DFT results

formula	space group	case	functional	remark	energy of formation [eV]
tetragonal TiNi$_2$Ga	P4/mmm	neutral gallium antisite on the nickel site (GaNi), 32-atom cell, from the pure elements	HSE	doubtful: it includes the strain energy of another functional's geometry	0.57
tetragonal RhAg$_3$Zn$_4$	P4/mmm	neutral zinc antisite on the rhodium site (ZnRh), 32-atom cell, from the pure elements	GGA-PBEsol	doubtful	0.89
Ti4CrCN4	C2/m	neutral C-on-N antisite (next to 2 Cr and 4 Ti), 30-atom cell, from the pure elements	HSE	not the ground state; doubtful: it includes the strain energy of another functional's geometry	1.69
rhombohedral ZnWF$_6$	R$\bar{3}$	neutral tungsten-site vacancy (VW), 32-atom cell, from the pure elements	WC	-	2.64
tetragonal Ti$_2$RhPtCu$_2$Al$_2$	P$\bar{4}$m2	neutral copper-site vacancy (VCu) (site 2 of 2), 32-atom cell, from the pure elements	PET-OMAD-S (machine-learned potential)	-	0.40
cubic Ba$_2$TiFeO$_6$	Fm$\bar{3}$m	neutral titanium-site vacancy (VTi), 40-atom cell, from the pure elements	r²SCAN	doubtful	11.31
orthorhombic Mg$_2$Zn$_3$S$_4$Se	Imm2	neutral sulfur-site vacancy (VS) (site 4 of 4), 30-atom cell, from the pure elements	SOGGA11	doubtful: it includes the strain energy of another functional's geometry	2.80
CuSbF6	Fm-3m	neutral Cu-on-Sb antisite, 32-atom cell, from the pure elements	GGA-PBEsol	doubtful	4.66
monoclinic Ga$_6$Al$_2$NP$_7$	Pm	neutral gallium-site vacancy (VGa) (site 6 of 6), 32-atom cell, from the pure elements	HSE	doubtful: it includes the strain energy of another functional's geometry	5.50
RhPt	I41/amd	neutral Pt vacancy, 32-atom cell, Pt-rich	GGA-PBEsol	-	1.70
monoclinic CaLa$_3$Fe$_4$O$_{12}$	Pm	neutral lanthanum antisite on the iron site (LaFe) (site 2 of 2), 40-atom cell, from the pure elements	r²SCAN	doubtful: two programs disagree under PBEsol	-1.49
In2GaAl3P6	C2	neutral P vacancy (next to 2 Al and 2 In), 36-atom cell, from the pure elements	PET-OMat-S (machine-learned potential)	-	2.62
tetragonal TiPd$_9$Al$_2$	P4/mmm	neutral palladium antisite on the aluminum site (PdAl), 48-atom cell, from the pure elements	HSE	doubtful: it includes the strain energy of another functional's geometry	2.97
tetragonal LaSi$_2$TaO$_8$	I$\bar{4}$	neutral tantalum antisite on the silicon site (TaSi) (site 2 of 2), 24-atom cell, from the pure elements	r²SCAN	-	1.63
trigonal Hf$_3$TiS$_2$Se$_6$	P3m1	neutral sulfur self-interstitial (S$_\text{i}$), 48-atom cell, from the pure elements	r²SCAN+D3(BJ)	-	2.74
orthorhombic Nb$_{12}$MoAl$_3$	Pmmm	neutral aluminum-site vacancy (VAl) (site 1 of 2), 32-atom cell, from the pure elements	r²SCAN	-	4.34
monoclinic Mg$_3$Ga$_2$GeO$_8$	Cm	neutral magnesium antisite on the gallium site (MgGa) (site 2 of 2), 28-atom cell, from the pure elements	optPBE-vdW	doubtful: it includes the strain energy of another functional's geometry	0.05
trigonal Ba$_3$LaFe$_2$O$_9$	P$\bar{3}$m1	neutral barium-site vacancy (VBa) (12-fold site), 30-atom cell, from the pure elements	HSE	doubtful: it includes the strain energy of another functional's geometry	9.25
tetragonal MgTiGa$_2$	P4/mmm	neutral titanium antisite on the gallium site (TiGa), 32-atom cell, from the pure elements	HSE	doubtful: it includes the strain energy of another functional's geometry	0.93
BaGa4O7	C2/c	neutral Ga vacancy (site 2 of 2), 24-atom cell, from the pure elements	GGA-PBEsol	-	10.01
trigonal PtAgF$_6$	P$\bar{3}$1c	neutral platinum-site vacancy (VPt), 48-atom cell, from the pure elements	r²SCAN	doubtful	7.48
Ni2B	Pnma	neutral B interstitial, 24-atom cell, Ni-rich	r²SCAN+rVV10	doubtful: it includes the strain energy of another functional's geometry	1.52
tetragonal YZrSb	I4/mmm	neutral zirconium-site vacancy (VZr), 30-atom cell, from the pure elements	GGA-PBEsol	-	1.58
triclinic Zr$_3$TiN$_4$	P$\bar{1}$	neutral zirconium-site vacancy (VZr) (site 2 of 2), 32-atom cell, from the pure elements	PET-MAD-S 1.6 (machine-learned potential)	-	2.63